We ran r²SCAN on Ru$_{3}$Sc$_{2}$Zn in R$\bar{3}$m, rhombohedral and found that its volume-normalized absorption cross section of a small nanosphere in water (400–700 nm) is 12 μm²/μm³ and its volume-normalized absorption cross section of a small nanosphere in water (700–1350 nm) is 3.7 μm²/μm³.